[HSE06+D3] Bi₂Te₃ (No. 62): calculated energy band gap = 1.00 eV; vs experiment: Bi2Te3 (Sb2Te3 type): band gap 0.13 eV (single crystal, 290 K, indirect, nearly intrinsic crystal, optical transmission)
[BLYP] Ag₅In (No. 189), Pb_In, 1 in 6: density of states within about 0.4 eV of the Fermi energy = 0.283 states/eV per atom
[r²SCAN+SOC] HfTa₃V₈ (No. 156), neutral vanadium antisite on the Ta site (next to 1 Hf, 3 Ta and 12 V), 36-atom cell: density of states within about 0.4 eV of the Fermi energy = 1.197 states/eV per atom
[TM] Sc₂Co₂Si (100) surface (No. 71), 7.5 Å film (remark: doubtful: it includes the strain energy of another functional's geometry): surface energy γ = 2.22 J/m^2
[optB86b-vdW] SrSbAsO₆ (No. 149), neutral Oᵢ, 27-atom cell: calculated maximum gap around the Fermi energy = 2.493 eV, calculated energy gap between occupied and unoccupied states = 2.493 eV
[r2SCAN meta-GGA] phi-Mn₃Al₁₀, Co_Mn, 1 in 6: density of states within about 0.4 eV of the Fermi energy = 0.380 states/eV per atom, spin polarization around the Fermi energy = -15.79 %, net magnetic moment of the simulation cell (spin only) = 9.549 Bohr magnetons, largest atomic spin magnetic moment = 2.212 Bohr magnetons
[r2SCAN meta-GGA] YNi₄Ga₂Al (11-20) surface (No. 166), 8.0 Å film: avg. NN distance r_NN = 2.418 angstrom, film thickness t from the outermost nuclear positions = 6.212 angstrom, minimum nearest-neighbour distance = 2.303 angstrom
[r²SCAN+D3(BJ)-ATM+SOC] CaCuAs (110) surface (No. 109), 4.3 Å film: electron affinity = 3.69 eV
[r2SCAN meta-GGA] antiperovskite La3InN (Pm-3m), neutral La vacancy, 40-atom cell: average outward displacement of the defect's nearest neighbors = 0.161 angstrom, maximum host-atom displacement Δr_max = 0.205 angstrom
[HSE06 hybrid DFT] Pd₃InSn₂ (No. 12), Ga_In, 1 in 6: substitution energy = -0.04 eV
[r²SCAN+SOC] La2Pd3AuSb4 (C222), As substituting for Sb (site 2 of 3), 1 in 12: density of states within about 0.4 eV of the Fermi energy = 0.359 states/eV per atom
[PBEsol+SOC] NaTbS₂ (11-20) surface (No. 166), 4.0 Å film: ionization energy = 4.19 eV
[HSE06 hybrid DFT] Y₂LuScO₆ (010) surface (No. 14), 8.2 Å film: avg. NN distance r_NN = 2.123 angstrom, film thickness t from the outermost nuclear positions = 7.134 angstrom, minimum nearest-neighbour distance = 1.983 angstrom
[PBEsol+DMFT] V₃C (No. 62): calculated energy band gap = 0.00 eV
[DFT-LDA] Sc₄CSe₂S (No. 119): density of states within about 0.4 eV of the Fermi energy = 0.358 states/eV per atom
[r2SCAN meta-GGA] LaCu₂Sb₂Se₂O₄ (No. 139), Li_Cu, 1 in 8: density of states within about 0.4 eV of the Fermi energy = 0.262 states/eV per atom